Computed values

Task: estimate the DD-RSH-CAM result for Ge on As's site in MgAs2 (I4122).
Answer: trap level Et − Ev (+/0) 0.58 eV, trap depth Ec − Et (+/0) 1.01 eV, trap level Et − Ev (0/-) 0.68 eV and trap depth Ec − Et (0/-) 0.90 eV